DFT results

Q: What does r²SCAN ΔSCF on r²SCAN+rVV10 geometries give for an As atom (bonded to 3 H, and to Mo of the surface) of intact adsorbed AsH3 on bare Mo(110) slab (surface concentration Γ = 0.89 nm⁻²) (remark: not checked against measurements; at best metastable, as a reacted form is lower)?
A: The arsenic 3d5/2 core-electron binding energy shift (ΔCEBE) from As bonded to 3 H in gaseous AsH$_{3}$, after addition of the work function of the surface without adsorbate is -1.82 eV, the As 3d5/2 BE shift due to initial-state effects, relative to As with bonds to 3 H in AsH$_{3}$ vapor, with the adsorbate-free surface's WF added is 1.49 eV and the core-hole relaxation component of the arsenic 3d5/2 binding energy shift relative to As bonded to 3 H in an isolated AsH$_{3}$ molecule, vacuum-aligned by adding the work function of the adsorbate-free slab is -3.31 eV.

Q: What does harmonic transition-state theory on optB88-vdW//rev-vdW-DF2 give for the dissociation of adsorbed RuO(C$_{6}$H$_{6}$) into adsorbed Ru(C$_{6}$H$_{6}$) and O on Ru(10$\bar{1}$5) (remark: the same calculation in rev-vdW-DF2 missed its lab check on barriers; the barrier may be too low, as DFT didn't follow the whole path)?
A: The log10 of the reverse rate coefficient in s⁻¹ per surface site at 300 °C, for unit coverages of the reacting species is 5.5.

Q: What does r²SCAN+rVV10 give for the reaction AsH3(g) + Cl* → AsH2* + HCl(g) (exchange with a surface group; the two bonds swap partners) at a surface Si atom on chlorine-passivated silicon (110) surface (1.25 nm² supercell) (remark: includes the strain of a crowded layer)?
A: The change in zero-point energy from the adsorbed initial state to the transition state is 0.01 eV, the ΔZPE‡ relative to the separated reactants is 0.03 eV, the zero-point correction to the adsorption energy of the unreacted molecule is 0.02 eV and the reaction zero-point energy change ΔZPE (infinitely separated reactants to infinitely separated products) is 0.00 eV.

Q: What does r²SCAN with a full core hole give for an O atom (neighbours Ga at 1.90 Å (which has 4 O), Ga at 1.94 Å (5 O), Zn at 1.99 Å (4 O), In at 2.24 Å (6 O)) in amorphous InGaZnO4 of low density (5.53 g/cm³) (defect-free, quenched sample 1, 1 eV broadening, energy scale calibrated to ZnO's measured peak) (remark: such values missed their lab check; a learned potential made the glass)?
A: The O K-edge XANES onset energy at σ = 0.25 Mb is 532.67 eV, the spectral centroid E$_{c}$ of the oxygen K-edge absorption in the range 528 to 548 eV is 538.84 eV, the position of the 1st of 2 absorption peaks at the O K edge is 534.2 eV and the O K-edge absorption peak energy (2nd of 2 peaks) is 537.5 eV.

Q: What does r²SCAN+rVV10 give for the reaction HfCl4 → HfCl3* + Cl* at a full inhibitor layer of (dimethylamino)trimethylsilane (bound by SiMe3(NMe2) + H* → SiC3H9* + C2H7N; 2.8 per nm²) on Cu$_{2}$O(100) with a bridging OH density of 5.6 nm⁻², as a model of the native oxide on Cu (1.43 nm² supercell) (remark: not checked against measurements; a product has no bond to the surface, and might desorb; a surface atom is drawn up, over an unknown barrier)?
A: The ΔE$_{rxn}$ (separated reactants → adsorbed products) is -1.09 eV.

Q: What does ωB97M-V//r²SCAN+rVV10 give for TeEt2 adsorbed on α-cristobalite SiO2(101) with 4.9 single silanols per nm² (molecular adsorption, coverage 0.61 nm⁻²) (remark: the same calculation in r2SCAN+rVV10 missed its lab check)?
A: The adsorption energy E$_{ads}$ (negative = exothermic) is -0.70 eV.

Q: What does PBEsol on r²SCAN geometries give for one impact of a neutral 25 eV Cl atom on bare monoclinic HfO2(-111) (incident along the normal, on a line that passes 0.80 Å from O 1.2 Å below the top and 1.59 Å from Hf 1.2 Å below the top, slab at 0 K) (remark: not checked against measurements; one trajectory, not a mean)?
A: The lasting energy change (of the relaxed slab holding the Cl and whatever left it, at rest, over the untouched slab and the free projectile) is -0.23 eV.

Task: estimate the r2SCAN result for ruthenium in an interstitial position (Ru$_{\mathrm{i}}$) in tetragonal ZrO$_{2}$ [P4$_{2}$/nmc, tetragonal] (remark: the spin is unsure; a lower state may be missing).
Answer: number of unpaired electrons per defect of charge +5 1, number of unpaired electrons per defect of charge +4 0.0, number of unpaired electrons per defect of charge +3 1, number of unpaired electrons per defect of charge +2 0.0 and number of unpaired electrons per defect of charge 0 0.0

Task: estimate the PBE0-D3(BJ) on r²SCAN+rVV10 geometries result for the reaction Si-Si + HF → Si-F + H-Si of one molecule with one Si-Si bond in Si$_{44}$O$_{66}$ model of amorphous SiOₓ with x = 1.5 (at one 2.37 Å bond picked for a low product, with the attacked Si bonded to 3 O and 1 Si, and the leaving Si to 2 O and 2 Si at angles of 99°, 109° and 117° to the bond) (remark: the glass is a bond-switching model).
Answer: calculated E$_{g}$(Γ) before the molecule arrives 5.01 eV, calculated E$_{g}$(Γ) of the cell in the reactant complex 4.96 eV, calculated Γ-point band gap of the cell at the transition state 4.98 eV and calculated HOMO–LUMO gap of the product cell at Γ 5.00 eV

Task: estimate the r²SCAN+rVV10 result for the reaction N-H* + SiH(NMe2)3 → N-Si(NMe2)3* + H2 (SiH(NMe2)3 = tris(dimethylamino)silane) on amorphous Si$_{3}$N$_{4}$ with 4.3×10¹⁴ cm⁻² NH$_{2}$ and 4.3×10¹⁴ cm⁻² NH (1.16 nm² supercell) (remark: its edge-sharing tetrahedra may be unusually reactive; one patch of a glass that a learned potential made; the slab has a lower form).
Answer: final-state (FS) bond length of the new Si–N bond 1.71 Å

Q: What does a collision-limit estimate on PBE0-D3(BJ) with Lindemann falloff give for the gas-phase reaction MoCl3 → MoCl2 + Cl (remark: not checked against measurements)?
A: The log10(k$_{max}$ / s⁻¹) at 300 °C in 100 Pa N$_{2}$, with k$_{max}$ an upper bound on the rate constant is -21.3.

Q: What does LAK on r²SCAN geometries give for an O atom (bonded to 2 In and 1 Ga; to 3 In and 1 Ga without the defect; 3.79 Å from the defect) at interstitial H (charge +1; as a hydroxyl; nearest metals In at 2.5 Å, In at 2.6 Å, In at 2.8 Å, In at 2.9 Å and In at 2.9 Å) in a-In–Ga–Zn–O with cation ratio In:Ga:Zn = 10:1:1 (remark: such values missed their lab check; a learned potential made the glass; the structure isn't a minimum in HSE06; includes a lasting rearrangement of the glass)?
A: The C_Q (e²qQ/h) of ¹⁷O is 4.27 MHz.